Q: What does r2SCAN give for the ZnHf₃N(010) surface (space group Cmcm, #63)?
A: The surface energy is 2.20 J/m².

Q: What does r2SCAN give for the AlTaOs₂(311) surface (space group Fm-3m, #225)?
A: The surface energy is 3.63 J/m².

Task: estimate the r2SCAN result for OsCaBa₂O₆ (space group Fm-3m, #225).
Answer: formation energy per atom -2.53 eV per atom

Task: estimate the AMSET without the carriers' screening of phonons (r²SCAN's bands fitted to HSE06's, with spin-orbit coupling) result for In5P3S3 (space group Cm) (temperature: 900, bands: hse06, carriers: electrons, doping: 19).
Answer: AMSET electron drift mobility at T = 900 K 82 cm²/Vs, AMSET electron mobility along the second-best axis at 900 K 83 cm²/Vs, Fröhlich scattering fraction for electrons in the impurity-free crystal at 900 K 96 %, Fröhlich scattering rate for electrons in the pristine material at 900 K 109.4 per ps, electron mobility at n = 10¹⁹ cm⁻³ and 900 K (AMSET) 68 cm²/Vs and electrical conductivity at an electron concentration of 10¹⁹ cm⁻³ and 900 K (AMSET) 109 S/cm